diamond-cubic Ge (Fd-3m), interstitial Zn, neutral | r2SCAN + T-matrix and Boltzmann transport (remark: this method missed its lab check; sensitive to a small gap between the defect's levels) | lattice heat conductivity for 1 × 10¹⁷ defects per cubic centimetre at room temperature 60.3 W/(m K) | lattice component of the thermal conductivity at room temperature with 1 × 10¹⁸ defects per cm³ 59.4 W/(m K) | lattice thermal conductivity κ$_{l}$ (300 K, 1e19 defects/cm³) 53.5 W/(m K) | phononic thermal conductivity at room temperature with 1 × 10²⁰ defects per cubic centimeter 36.1 W/(m K) | lattice part of the thermal conductivity at room temperature with 1 × 10²¹ defects per cm³ 15.5 W/(m K)
wurtzite BeO (P63mc), S on O's site, neutral, averaged over directions | HSE06 (partly with r2SCAN force constants) + T-matrix and Boltzmann transport (remark: the same calculation in r2SCAN missed its lab check) | lattice heat conductivity for 1 × 10¹⁷ defects per cubic centimetre at room temperature 382 W/(m K) | lattice component of the thermal conductivity at room temperature with 1 × 10¹⁸ defects per cm³ 379 W/(m K) | lattice thermal conductivity κ$_{l}$ (300 K, 1e19 defects/cm³) 350 W/(m K) | phononic thermal conductivity at room temperature with 1 × 10²⁰ defects per cubic centimeter 225 W/(m K) | lattice part of the thermal conductivity at room temperature with 1 × 10²¹ defects per cm³ 92.5 W/(m K)
amorphous SiO$_{2}$ structure of typical density obtained via bond-switching moves, one He atom, most stable site in a single supercell, center 3.05 Å from the nearest unperturbed host atom, shortest guest–host distance d(He–O) = 3.06 Å | rev-vdW-DF2 on r2SCAN+rVV10 geometries (remark: not checked against measurements; the glass is a bond-switching model) | E(host + dissolved gas) − E(host) − E(free gas) -0.06 eV
the aqueous oxidation of the Si-Si bond of Si(OH)3-SiH2OH (a cluster model of silicon) by HO2⁻, 3 further explicit waters, etchant at 1 mol/L, multistep oxidation | ωB97M-V/C-PCM//B3LYP-D4 (remark: this method missed its lab check; rough, as its top isn't a saddle) | Δ‡G at 25 °C (greatest increase from the reactants or any preceding local minimum) 30.4 kJ mol⁻¹ | log10 of the Eyring rate constant per bond (s⁻¹) at 25 °C and 1 M etchant 7.5
amorphous InGaZnO$_{4}$ quenched at 3 K/ps, Ga atom (bonded to 5 O at 1.84 to 2.29 Å), non-defective cell, melt-quench realization 4 | DFT (r2SCAN) (remark: such values missed their lab check; a learned potential made the glass) | C_Q (e²qQ/h) of ⁷¹Ga 17.2 MHz | EFG asymmetry parameter η 0.75
SiCl$_{3}$CH$_{3}$* → SiCl$_{2}$CH$_{3}$* + Cl* step on the Si-terminated IrSi(011) slab (axes b < a < c) | harmonic transition-state theory on optB88-vdW//rev-vdW-DF2 (remark: the same calculation in rev-vdW-DF2 missed its lab check on barriers; further bonds break past the saddle) | log10 of the forward rate constant in s⁻¹ at 200 °C 2.1 | log10 of the forward rate constant in s⁻¹ at 300 °C 3.8 | log10 of the forward rate constant in s⁻¹ at 400 °C 5.0 | lg(k$_{rev}$/s⁻¹) at 300 °C, site-normalised, unit coverages -8.1 | log10 γ at 300 °C, γ = reaction probability per gas-surface collision -7.6
freestanding (111)-oriented HfO$_{2}$ thin film 5 cation layers thick, cut from the ferroelectric orthorhombic Pca2_1 phase, 1 by 2 cell, polar axis c, positive face takes up 1 OH⁻ and negative face an equal number of H⁺ per 90 Å² cell | one-shot HSE06 on r2SCAN+rVV10 orbitals and geometries (remark: not checked against measurements; sensitive to the arrangement of H; the k-mesh can miss a band edge) | ionization energy at the positive polar face 6.55 eV | ionization energy of the negative polar surface 7.46 eV | χ (P⁺ surface) 1.55 eV | EA (negative polar face) 2.47 eV | calculated energy band gap (counting any surface states) 5.0 eV
coherently strained Ru film on clean Ta-terminated θ-TaN(0001), 1 ML film | r2SCAN+rVV10 (remark: the slab's magnetism may be an artefact) | Φ 4.26 eV | d$_{min}$(first layer–Ta_sub) 2.62 Å | mean Bader charge per first-layer atom -0.58 e | unsigned Hirshfeld spin moment per atom in the outermost layer 0.00 μ_B | first moment of the top layer's d-projected DOS relative to E$_{F}$ -0.87 eV
two-atom system of uncharged F and Zn in free space, zero of energy at infinitely separated atoms, lowest electronic state obtained | scalar-relativistic ωB97M-V (remark: not checked against measurements) | interaction energy at a separation of 0.45 Å 719.4 eV | interaction energy at a separation of 0.5 Å 518.7 eV | interaction energy at a separation of 0.6 Å 287.8 eV | interaction energy at a separation of 0.7 Å 170.3 eV | interaction energy at a separation of 0.8 Å 103.8 eV | interaction energy at a separation of 0.9 Å 62.02 eV
surface reaction BCl$_{3}$_ads → BCl$_{2}$_ads + Cl_ads on single-crystal Rh(111) | rev-vdW-DF2 (remark: not checked against measurements) | surface reaction energy ΔE, each adsorbate in its own cell -0.78 eV
gas-phase reaction CH3CH(CH3)NCHCHNC(CH2)CH3 → CH3CHNCHCHNC(CH2)CH3 + CH3 | rev-vdW-DF2//PBE0-D3(BJ) | molar reaction enthalpy at 298 K 267.7 kJ mol⁻¹
beta-Si$_{3}$N$_{4}$, substitutional Hf on the Si site, neutral defects, 1 × 10²⁰ cm⁻³, directionally averaged | HSE06 (partly with r2SCAN force constants) + T-matrix and Boltzmann transport (remark: the same calculation in r2SCAN missed its lab check; this method makes the pure crystal's conductivity far too high) | lattice contribution to thermal conductivity at room temperature including boundary scattering with L$_{b}$ = 20 nm 16.9 W/(m K) | lattice contribution to thermal conductivity at room temperature including boundary scattering with L$_{b}$ = 100 nm 28.8 W/(m K) | lattice contribution to thermal conductivity at room temperature including boundary scattering with L$_{b}$ = 1000 nm 39.2 W/(m K)
amorphous In-Ga oxide (In:Ga = 3:1), O atom (bonded to 2 In and 1 Ga; 3.48 Å from the defect) at an O vacancy (charge +2; the missing O was bonded to 2 In and 1 Ga; nearest metals In at 2.4 Å, In at 2.5 Å, Ga at 3.0 Å, In at 3.2 Å and Ga at 3.4 Å) | HSE06 on r2SCAN geometries (remark: such values missed their lab check; a learned potential made the glass) | ¹⁷O quadrupole coupling constant (C_Q) 6.05 MHz
clean (110) facet of W, phenol adsorbed, lateral cell area 1.13 nm², under 10 Pa of gas | transition-state theory on r2SCAN+rVV10 | log10 of the equilibrium fractional coverage by the intact molecule at 250 °C, ignoring reactions 0.0
the Ti adatom on Si-terminated C49 TiSi2(021), ideal cut | RPBE (remark: the same calculation in r2SCAN missed its lab check on pure metals' adatoms; a lower path may exist; uses lower magnetic states in which it wasn't relaxed; another, rearranged cut of this plane is lower; this ideal face wouldn't be stable in equilibrium) | migration energy E$_{m}$ for motion across [100] 1.64 eV | sum of formation and migration energies for diffusion across [100], stoichiometric composition at 300 °C 2.93 eV
the gas-phase dissociative ionization e⁻ + IrCl3 → IrCl2⁺ + Cl + 2 e⁻ | r2SCAN-D4//ωB97X-D3(BJ) (remark: not checked against measurements) | thermochemical threshold at 0 K 12.45 eV
gaseous Si(CH2tBu)F3, name: trifluoro(neopentyl)silane | binary-encounter-Bethe (BEB) theory on Hartree-Fock orbitals with an ωB97M-V threshold (remark: not checked against measurements) | ionization rate constant K$_{iz}$ for Maxwellian electrons at T$_{e}$ = 2 eV 1.2e-16 m³/s | ionization rate constant K$_{iz}$ for Maxwellian electrons at T$_{e}$ = 3 eV 1.5e-15 m³/s | ionization rate constant K$_{iz}$ for Maxwellian electrons at T$_{e}$ = 5 eV 1.3e-14 m³/s | ionization rate constant K$_{iz}$ for Maxwellian electrons at T$_{e}$ = 10 eV 9e-14 m³/s
chlorine interstitial (Cl_i) in a-In-Ga-Zn-O with In:Ga:Zn = 2:1:2, form at this site for q = -1: chloride ion, bonds: Cl–Zn 2.26 Å and Cl–Ga 2.37 Å, E$_{C}$ − E$_{F}$ = 0 eV, reference: ½Cl$_{2}$ | HSE06 (relaxed in HSE06) (remark: a learned potential made the glass; not checked against measurements; one site in one model; includes a lasting rearrangement of the glass) | formation energy of the defect in the -1 charge state -0.27 eV
Sn-doped polar orthorhombic HfO$_{2}$ (Pca2₁) with Sn on 12.5% of cation sites, stress-free boundary conditions, one quasirandom Hf$_{28}$Sn$_{4}$O$_{64}$ simulation cell, whole-cell polarization switching that swaps polar and spacer layers | HSE06 on r2SCAN+rVV10 geometries (remark: not checked against measurements; may be too low, as this method's own top may lie elsewhere) | activation barrier for ferroelectric switching 7.8 meV per formula unit
alpha-Al$_{2}$O$_{3}$ (R$\bar{3}$c), vacancy on the O sublattice, charge state +2, free-carrier scattering neglected, directionally averaged | HSE06 (partly with r2SCAN force constants) + T-matrix and Boltzmann transport (remark: the same calculation in r2SCAN missed its lab check on dopants that give free carriers; the defect's scattering is probably a little low; a lower structure may have been missed; this charge state may not be the stable one) | threshold defect concentration (10% decrease in lattice thermal conductivity κ$_{lat}$, 300 K) 5.2e+19 cm⁻³ | threshold defect concentration (50% decrease in lattice thermal conductivity κ$_{lat}$, 300 K) 7.7e+20 cm⁻³
V atom in place of Mo in an isolated MoS$_{2}$ monolayer (2H polytype) with both in-plane lattice constants expanded by 2% | hybrid DFT (HSE06) (remark: such sites, shapes and spins missed their lab check) | total magnetic moment (spin only) in charge state +1 0.0 μ_B | nearest-neighbor distance of the V atom (to S) in the +1 charge state 2.35 Å | total magnetic moment (spin only) in charge state 0 1 μ_B | nearest-neighbor distance of the V atom (to S) in the 0 charge state 2.37 Å | q$_{Bader}$(V), charge state 0 1.49 e | total magnetic moment (spin only) in charge state -1 0.0 μ_B
gas-phase reaction CH2C(NH2)NH2 → CH2CNH + NH3 | ωB97M-V//PBE0-D3(BJ) (remark: not checked against measurements) | molar reaction enthalpy at 298 K 96.5 kJ mol⁻¹
cyclic C(CHCH$_{2}$)CHCH(O)CHCHCH adsorbed on the Mo(111) surface | rev-vdW-DF2 | closest C(ads)–Mo(surf) contact 2.24 Å | closest O(ads)–Mo(surf) contact 2.12 Å | length of the longest C-C bond within the adsorbed species 1.52 Å | d_C–O of the adsorbed species 1.48 Å
otherwise H-passivated (110) surface of Si, band of the Si-H stretch of SiH bonded to Ge and two Si (one mode per cell) at the reacting site after the step Si2H6(g) → Si2H5* + H* (at two bonded surface atoms (bare Ge and bare Ge)), in-plane cell area of 1.3 nm² | rev-vdW-DF2 (remark: the product may have lower forms) | mean bond length ⟨r⟩ of the stretching bonds 1.508 Å